compound  system  theory  remark  result
otherwise Cl-covered Si(001)-2×1  reaction Si2H6(g) → SiH3* + SiH3* (dissociative adsorption) at the two atoms of one dimer (bare Si and bare Si), 2.36 nm² cell  HSE06-D3(BJ)//r²SCAN+rVV10 with a CCSD(T) cluster correction  r2SCAN+rVV10 missed its lab check on barriers  activation energy from the adsorbed state 0.49 eV; saddle-point energy relative to the separated reactants -0.18 eV; reverse activation barrier Ea(rev) 2.59 eV; overall reaction barrier, maximum energy rise from any state to a subsequent state 0.49 eV
hydroxylated α-cristobalite SiO2(101) with 4.9 single silanols per nm²  reaction O-Zr(NMe2)3* + H → O-Zr(NMe2)2* + HNMe2 (ligand's removal by a hydrogen atom; following O-H* + Zr(NMe2)4 → O-Zr(NMe2)3* + HNMe2; the grafted Zr is bonded to one O and one OH of the surface), 1.63 nm² surface cell  rev-vdW-DF2//r²SCAN+rVV10  not checked against measurements; a lower path may exist; an electron probably moves on adsorption; the surface has already gained unpaired spins  activation energy from the adsorbed state 0.23 eV
clean (100)-oriented TiN surface  reaction APTES → Si(OEt)2(C3H8N)* + OEt* (APTES = (3-aminopropyl)triethoxysilane), 1.16 nm² supercell  RPBE//r²SCAN+rVV10  r2SCAN+rVV10 missed its lab check on barriers; crowded by its periodic images  activation barrier from the adsorbed state 0.23 eV; ETS − E(separated reactants) 0.91 eV
amorphous Si3N4 with F and NH surface densities of 4.3 and 4.3 nm⁻², respectively  reaction F* + HfCl4 → Cl* + HfFCl3, 1.16 nm² supercell  optB88-vdW//r²SCAN+rVV10  r2SCAN+rVV10 missed its lab check on barriers; its edge-sharing tetrahedra may be unusually reactive; one patch of a glass that a learned potential made; the slab has a lower form  activation barrier from the adsorbed state 1.13 eV; ETS − E(separated reactants) 0.14 eV
Si0.5Ge0.5(100)(2×1)-H with all dimer atoms singly H-terminated  reaction Si-H* + AlMe3 → Si-AlMe2* + CH4 (ligand exchange on a hydrogen-ended surface), 1.22 nm² surface cell  r²SCAN+rVV10  not checked against measurements; one random arrangement of the alloy  activation energy from the adsorbed state 0.91 eV; saddle-point energy relative to the separated reactants 0.40 eV; reverse barrier from the adsorbed products 1.31 eV; overall energy barrier including desorption (largest rise from any state to a later one) 0.91 eV
hydroxylated α-Al2O3(0001), with 15.3 bridging OH per nm²  reaction O-H* + (O)2MoCl3* → (O)3MoCl2* + HCl (later ligand exchange; following O-H* + MoCl5 → O-MoCl4* + HCl and then O-H* + O-MoCl4* → (O)2MoCl3* + HCl; the grafted Mo is bonded to two O and one OH of the surface), 1.37 nm² cell  HSE06-D3(BJ)//r²SCAN+rVV10  r2SCAN+rVV10 missed its lab check on barriers; a higher saddle may lie on the way  activation energy from an intermediate 0.68 eV; reverse barrier from an intermediate 0.52 eV; overall energy barrier including desorption (largest rise from any state to a later one) 0.96 eV
InP(100)-(2×2), ending in P dimers with one H each  etch step *In + *PH + HF(g) + H2O(g) → *In-F + *PH-H + H2O(g) (HF splitting its H-F bond over In and PH, with H2O as the proton's relay), 1.39 nm² surface cell  RPBE//r²SCAN+rVV10  not checked against measurements  activation energy from the adsorbed state 0.87 eV; transition-state energy vs. reactants at infinite separation 0.36 eV; reverse barrier from the adsorbed products 0.70 eV
clean Si0.75Ge0.25(001)-2×1, strained to the lattice of Si (−1.0%)  reaction AsH3(g) → AsH2* + H* (dissociative adsorption; AsH2 goes to the Si atom and H to the Ge atom) at the two atoms of one dimer (bare Si and bare Ge), 2.36 nm² cell  rev-vdW-DF2//r²SCAN+rVV10  r2SCAN+rVV10 missed its lab check on barriers; one random arrangement of the alloy  activation energy from the adsorbed state 0.71 eV; saddle-point energy relative to the separated reactants -0.12 eV; reverse activation barrier Ea(rev) 1.59 eV